1. Hf2CoPt3Si4 (Cm, monoclinic): DFT (r2SCAN) (remark: doubtful: it includes the strain energy of another functional's geometry) E_form -0.75 eV atom⁻¹
2. ordered In0.5Ga0.5N (Pmc2_1, orthorhombic): DFT-LDA hole conductivity effective mass (directional harmonic mean) 0.228 m0
3. PdTa2Se5, neutral palladium vacancy defect (Vac_{Pd}) in a sheet, supercell of 32 atoms: hybrid DFT (HSE06) (remark: doubtful: the step to a band edge, which was taken from another method's bands, may not hold here) calculated E_LUMO − E_HOMO 0.000 eV
4. β-iron monoboride, (010) facet, slab thickness = 5.9 Å: DFT (r2SCAN) (remark: doubtful) electron work function 4.86 eV; vs lab value: FeB (Pnma): work function = 3.6 eV
5. Ti2CSi (Imm2, orthorhombic), (100) facet, slab thickness = 7.3 Å: DFT (PBEsol) surface energy γ 2.28 J/m²
6. ordered Sb2S1.5Te1.5, iodine replacing tellurium (I_{Te}) (site 1 of 3) in a sheet, 1-in-6 replacement: r²SCAN+D4 (remark: doubtful: it includes the strain energy of another functional's geometry) substitution energy 0.27 eV
7. bcc niobium, (110) facet, slab thickness = 9.2 Å: SCAN mean density of states in a window of roughly ±0.2 eV centred on EF 1.159 states/eV per atom
8. petříčekite (copper diselenide), (100) facet, slab thickness = 9.9 Å: SevenNet-l3i5 (machine-learned potential) surface energy γ 0.21 J/m²
9. ordered GaSe0.5S0.5, 2D sheet: DFT (PBEsol) (remark: doubtful) ionization potential (IP) 6.00 eV
10. WSiGe (Pmmn), (010) surface, 16.1 Å film: MACE-MPA-0 (machine-learned potential) surface energy γ 1.65 J/m²
11. VFe (Pm-3m), (110) surface, 4.0 Å film: r²SCAN+rVV10 (remark: doubtful) net magnetization 0.06 μB/atom
12. AgAl (P-6m2, hexagonal), at a (0001) biaxial strain of +0.8%: DFT-LDA (remark: doubtful) mean density of states in a window of roughly ±0.4 eV centred on EF 0.248 states/eV per atom
13. kotoite (Mg3B2O6), calcium replacing magnesium (Ca_{Mg}) (site 2 of 2), 1-in-12 replacement: PET-OMat-S (machine-learned potential) substitution energy -0.18 eV
14. ordered ZnS0.6Se0.2Te0.2 (Imm2, orthorhombic), (100) facet, slab thickness = 7.9 Å: hybrid DFT (HSE06) ionization potential (IP) 5.66 eV
15. ordered YSc1.5Al0.5N3 (P3m1, trigonal), barium replacing yttrium (Ba_{Y}) (site 2 of 2), with 16.7% barium: DFT-LDA (remark: doubtful) net spin magnetization integrated over the cell 0.271 μ_B, largest local spin magnetic moment μ_spin 0.029 μ_B
16. NaCl-type barium selenide, (001) facet, slab thickness = 13.1 Å: PBE+rVV10L conduction band minimum below the vacuum level 2.46 eV; vs lab value: BaSe (cubic, Fm-3m): electron affinity = 0.95 eV (298 K)
17. Ag6InSn (P4/mmm): DFT (PBE) (remark: doubtful) mean density of states in a window of roughly ±0.4 eV centred on EF 0.283 states/eV per atom
18. SnAl2O4 (Ama2, orthorhombic): DFT (r2SCAN) E_form -2.68 eV atom⁻¹
19. ordered Ge1.5Si1.5N4 (Pm, monoclinic): DFT (r2SCAN) calculated maximum gap around the Fermi energy 3.920 eV, calculated E_LUMO − E_HOMO 3.920 eV
20. Zn3Si2GeN6 (P31m), (10-10) surface, 14.0 Å film: r²SCAN+D3(BJ) conduction band minimum below the vacuum level 4.36 eV
21. NaLi2Bi3S6 (C2/m, monoclinic): optB88-vdW E_form -0.98 eV atom⁻¹
22. t-hafnium oxide, (100) facet, slab thickness = 5.3 Å: DFT (PBE) (remark: doubtful: it includes the strain energy of another functional's geometry) surface energy γ 1.62 J/m²
23. K4SnSiO6 (P21/m): DFT (PBEsol) D_calc 3.505 g/cm³, average distance from each atom to its closest neighbor 2.087 Å, a 5.427 Å, length of lattice vector b 9.984 Å, cell length c 6.981 Å, conventional unit-cell parameter β 90.25 degrees
24. CoNiSi2 (Pmm2, orthorhombic), (110) facet, slab thickness = 6.6 Å: DFT-LDA net magnetization 0.00 μB/atom
25. beta-magnesium chloride, 2D sheet, layer count 2: LDA (VWN) calculated energy band gap 5.42 eV; vs lab value: bulk MgCl2 (R-3m): band gap = 9.2 eV
26. ordered YTa0.5Nb0.5O4 (P2, monoclinic): DFT (PBE) hole conductivity effective mass (directional harmonic mean) 1.876 m0
27. LaLuO3 (lanthanum lutetium oxide) (Pnma, orthorhombic), (100) facet, slab thickness = 11.8 Å: DFT (PBE) (remark: doubtful: it includes the strain energy of another functional's geometry) surface energy γ 0.99 J/m²
28. Ge5C (P-1, triclinic), neutral germanium vacancy defect (Vac_{Ge}) (site 4 of 5), supercell of 24 atoms, under germanium-rich conditions: SevenNet-l3i5 (machine-learned potential) E_form 0.74 eV
29. PtAs (P6_3/mmc, hexagonal): PET-MAD-S 1.6 (machine-learned potential) E_form -0.29 eV atom⁻¹
30. Y2AlSnGe2 (C2/m), (100) surface, 5.2 Å film: AM05 (remark: doubtful: it includes the strain energy of another functional's geometry) surface energy γ 1.17 J/m²
31. YScIn2N4 (R-3m): hybrid DFT (HSE06) calculated maximum gap around the Fermi energy 2.839 eV, calculated E_LUMO − E_HOMO 2.839 eV
32. In2Ga3P2As3 (Cm), neutral As-on-Ga antisite (next to 2 As and 2 P), 30-atom cell: PBEsol0 (remark: doubtful: the step to a band edge, which was taken from another method's bands, may not hold here) calculated maximum gap around the Fermi energy 1.616 eV, calculated E_LUMO − E_HOMO 1.616 eV